Calculated properties

According to DFT (LDA), trigonal NiPtCoFe₃(112̄0) surface [#156] (4.0 Å film) has an avg. NN distance rNN of 2.357 angstrom, a distance between the top and bottom atomic planes of the slab of 2.307 angstrom and a shortest interatomic distance of 2.310 angstrom.

At the DFT-PBE level, orthorhombic TiGeSi(110) surface [#22] (6.4 Å film) shows an avg. NN distance rNN of 2.482 angstrom, a distance between the top and bottom atomic planes of the slab of 6.038 angstrom and a shortest interatomic distance of 2.436 angstrom.

At the DFT-PBE level, tetragonal Ni₂BaP₂(101) surface [#139] (7.5 Å film) shows an avg. NN distance rNN of 2.423 angstrom, a distance between the top and bottom atomic planes of the slab of 6.303 angstrom and a shortest interatomic distance of 2.179 angstrom.

According to DFT (LDA), trigonal GeSi₂C₂Sn(112̄0) surface [#156] (3.5 Å film) has an avg. NN distance rNN of 1.909 angstrom, a distance between the top and bottom atomic planes of the slab of 3.127 angstrom and a shortest interatomic distance of 1.760 angstrom.